A15 V3Ge (space group Pm-3n), -1.5% uniaxial strain along [001], other dimensions held by HSE (remark: without LO-TO splitting) → top zone-centre optical mode 305 cm-1
ScAsSe3 (space group P21/m) by GGA-PBEsol (remark: without LO-TO splitting) → top zone-centre optical mode 280 cm-1
W4TiC5 (space group P-6m2) by HSE → computed energy gap 0.0 eV
TiPdGe (space group P-6m2) by GGA-PBEsol (remark: without LO-TO splitting) → top zone-centre optical mode 256 cm-1
K2RuO2F (space group P-3m1) by BEEF-vdW → DOS near E_F (about ±0.2 eV) 0.562 states/eV per atom, spin polarization near E_F -72.33 %, maximum spin magnetic moment on a single atom 0.742 μ_B
BaCaBiH (space group P-6m2) by SCAN+rVV10 → computed energy gap 0.8 eV
PtNO2F6 (space group Cmmm), at 1.5 GPa by SCAN+rVV10 → average volume per atom 12 Å³ per atom
tetranickel nitride (space group Pm-3m) by WC → DOS near E_F (about ±0.2 eV) 1.661 states/eV per atom, spin polarization near E_F -43.70 %, maximum spin magnetic moment on a single atom 0.645 μ_B
Pt2NiGa (space group P4/mmm) by MACE-MPA-0 (machine-learned potential) → compression modulus 198 GPa
CuAgHgSnS4 (space group I-4) by PET-OMat-S (machine-learned potential) → polycrystalline shear modulus in the Voigt-Reuss-Hill approximation 18.39 GPa, E_Hill 49.73 GPa, maximum phonon frequency at Γ (simulation cell) 311.1 cm-1, enthalpy of mixing ΔH_mix from the I-42m end members Cu2HgSnS4 and Ag2HgSnS4 -1.388 meV atom⁻¹, Poisson's ratio ν_H in the Hill approximation 0.352, polycrystalline P-wave velocity 3.839 km/s
CdSn2I6 (space group C2/m), uniaxially strained by +1% along [100] by HISS → computed direct band gap 2.784 eV
CaNiGeSi2 (space group I4mm) by PET-OMat-S (machine-learned potential) → polycrystalline shear modulus in the Voigt-Reuss-Hill approximation 39.78 GPa, E_Hill 103.7 GPa, single-crystal elastic constant C11 117.3 GPa, single-crystal elastic constant C12 68.87 GPa, single-crystal elastic constant C13 65.23 GPa, single-crystal elastic constant C33 166.0 GPa
Ge3TaC (space group Pm-3m) by r²SCAN → DOS near E_F (about ±0.4 eV) 0.695 states/eV per atom, maximum phonon frequency at Γ (simulation cell) 356.5 cm-1
Ag3TaS3Se (space group R3m) by GGA-PBEsol → hole eff. mass (directional harmonic avg.) 0.687 m_0, polycrystalline shear modulus in the Voigt-Reuss-Hill approximation 13.56 GPa, E_Hill 35.06 GPa, single-crystal elastic constant C11 46.76 GPa, single-crystal elastic constant C12 17.79 GPa
PtTiCuAl (space group P42/mmc) by HISS (remark: doubtful) → average volume per atom 14 Å³ per atom
Ag5Al (space group P4/mmm) by EAM (force field) (remark: without LO-TO splitting) → top zone-centre optical mode 243 cm-1
hafnium nickel tin (space group P63/mmc) by r2SCAN-L (remark: doubtful: it includes the strain energy of another functional's geometry) → E_f -0.4 eV atom⁻¹
LiHg2BSe4 (space group I-4) by r2SCAN+rVV10 → computed energy gap 1.1 eV
cubic manganese hexafluorozirconate (space group Fm-3m), (001) biaxial strain, ε_∥ = +1%, ε_⊥ = 0 by PBEsol+DMFT → largest lasting magnetic moment of any d shell in the paramagnetic regime 4.921 μ_B, max. instantaneous d moment 4.929 μ_B
Zr3Co4Zn (space group R-3m) by GGA-PBEsol → compression modulus 161 GPa
In4C2SSe (space group I-4) by DFT-LDA → m_e* 0.06 m_0
Pb2Sn2HgSe5 (space group Cm) by rev-vdW-DF2 → m_e* 0.18 m_0
HgGaAlS3Se (space group P1), -3% biaxial strain in the (010) plane by GGA-PBEsol → average volume per atom 22 Å³ per atom
rocksalt indium arsenide by DFT-LDA → DOS near E_F (about ±0.4 eV) 0.486 states/eV per atom